DFT results

HfNbIr2 in P4/mmm by r2SCAN → intensity reflection coefficient at 450 nm 57 %, intensity reflection coefficient at 550 nm 52 %, intensity reflection coefficient at 633 nm 49 %, intensity reflection coefficient at 650 nm 48 %
Sr$_{2}$Zn$_{5}$In in #63 by r2SCAN → intensity reflection coefficient at 450 nm 52 %, intensity reflection coefficient at 550 nm 66 %, intensity reflection coefficient at 633 nm 67 %, intensity reflection coefficient at 650 nm 66 %
LiSnS2 in R-3m by r2SCAN → intensity reflection coefficient at 450 nm 29 %, intensity reflection coefficient at 550 nm 27 %, intensity reflection coefficient at 633 nm 22 %, intensity reflection coefficient at 650 nm 20 %
RhPtSb$_{2}$ in #164 by r2SCAN → intensity reflection coefficient at 450 nm 45 %, intensity reflection coefficient at 550 nm 58 %, intensity reflection coefficient at 633 nm 63 %, intensity reflection coefficient at 650 nm 63 %
MgRhGe in #139 by r2SCAN → intensity reflection coefficient at 450 nm 49 %, intensity reflection coefficient at 550 nm 44 %, intensity reflection coefficient at 633 nm 51 %, intensity reflection coefficient at 650 nm 51 %
Rh$_{4}$SnSb in #63 by r2SCAN → intensity reflection coefficient at 450 nm 51 %, intensity reflection coefficient at 550 nm 62 %, intensity reflection coefficient at 633 nm 62 %, intensity reflection coefficient at 650 nm 61 %
NpAm$_{2}$O$_{6}$ in #164 by r2SCAN+U → intensity reflection coefficient at 450 nm 12 %, intensity reflection coefficient at 550 nm 13 %, intensity reflection coefficient at 633 nm 10 %, intensity reflection coefficient at 650 nm 10 %
Ca$_{2}$ScHfAs$_{4}$ in #10 by r2SCAN → intensity reflection coefficient at 450 nm 30 %, intensity reflection coefficient at 550 nm 38 %, intensity reflection coefficient at 633 nm 38 %, intensity reflection coefficient at 650 nm 38 %
TiSnSe3 in P21/m by r2SCAN+rVV10 → intensity reflection coefficient at 450 nm 38 %, intensity reflection coefficient at 550 nm 34 %, intensity reflection coefficient at 633 nm 34 %, intensity reflection coefficient at 650 nm 35 %
PtTl$_{2}$ in #140 by r2SCAN → intensity reflection coefficient at 450 nm 60 %, intensity reflection coefficient at 550 nm 63 %, intensity reflection coefficient at 633 nm 69 %, intensity reflection coefficient at 650 nm 69 %
Hf2Ga in P63/mmc by r2SCAN → intensity reflection coefficient at 450 nm 50 %, intensity reflection coefficient at 550 nm 47 %, intensity reflection coefficient at 633 nm 50 %, intensity reflection coefficient at 650 nm 51 %
CuCoCr$_{4}$S$_{8}$ in #216 by r2SCAN → intensity reflection coefficient at 450 nm 35 %, intensity reflection coefficient at 550 nm 31 %, intensity reflection coefficient at 633 nm 24 %, intensity reflection coefficient at 650 nm 24 %
HoIrGe$_{2}$ in #71 by r2SCAN → intensity reflection coefficient at 450 nm 44 %, intensity reflection coefficient at 550 nm 43 %, intensity reflection coefficient at 633 nm 41 %, intensity reflection coefficient at 650 nm 41 %
Pd8GeAs2 in C2/m by r2SCAN → intensity reflection coefficient at 450 nm 49 %, intensity reflection coefficient at 550 nm 54 %, intensity reflection coefficient at 633 nm 57 %, intensity reflection coefficient at 650 nm 58 %
TaNiTe$_{2}$ in #53 by r2SCAN+rVV10 → intensity reflection coefficient at 450 nm 39 %, intensity reflection coefficient at 550 nm 42 %, intensity reflection coefficient at 633 nm 41 %, intensity reflection coefficient at 650 nm 41 %
AsTe$_{2}$ in #62 by r2SCAN+rVV10 → intensity reflection coefficient at 450 nm 53 %, intensity reflection coefficient at 550 nm 49 %, intensity reflection coefficient at 633 nm 52 %, intensity reflection coefficient at 650 nm 52 %
Sr$_{3}$Cu$_{4}$Ag$_{2}$ in #12 by r2SCAN → intensity reflection coefficient at 450 nm 52 %, intensity reflection coefficient at 550 nm 57 %, intensity reflection coefficient at 633 nm 57 %, intensity reflection coefficient at 650 nm 57 %
SrCu3 in Pmmn by r2SCAN → intensity reflection coefficient at 450 nm 50 %, intensity reflection coefficient at 550 nm 62 %, intensity reflection coefficient at 633 nm 68 %, intensity reflection coefficient at 650 nm 69 %
Ta$_{4}$NiSi in #97 by r2SCAN → intensity reflection coefficient at 450 nm 50 %, intensity reflection coefficient at 550 nm 48 %, intensity reflection coefficient at 633 nm 51 %, intensity reflection coefficient at 650 nm 52 %
Mg$_{7}$Zn$_{2}$In$_{2}$ in #12 by r2SCAN → intensity reflection coefficient at 450 nm 87 %, intensity reflection coefficient at 550 nm 86 %, intensity reflection coefficient at 633 nm 85 %, intensity reflection coefficient at 650 nm 85 %
Cu$_{5}$Ga in #189 by r2SCAN → intensity reflection coefficient at 450 nm 59 %, intensity reflection coefficient at 550 nm 75 %, intensity reflection coefficient at 633 nm 84 %, intensity reflection coefficient at 650 nm 85 %
BaAu$_{2}$Sn$_{2}$ in #139 by r2SCAN → intensity reflection coefficient at 450 nm 44 %, intensity reflection coefficient at 550 nm 58 %, intensity reflection coefficient at 633 nm 68 %, intensity reflection coefficient at 650 nm 68 %
Pt$_{12}$In$_{3}$Sb in #123 by r2SCAN → intensity reflection coefficient at 450 nm 60 %, intensity reflection coefficient at 550 nm 62 %, intensity reflection coefficient at 633 nm 65 %, intensity reflection coefficient at 650 nm 65 %
ordered YMg$_{0.5}$Zn$_{1.5}$Au$_{2}$ in #115 by r2SCAN → intensity reflection coefficient at 450 nm 46 %, intensity reflection coefficient at 550 nm 65 %, intensity reflection coefficient at 633 nm 75 %, intensity reflection coefficient at 650 nm 76 %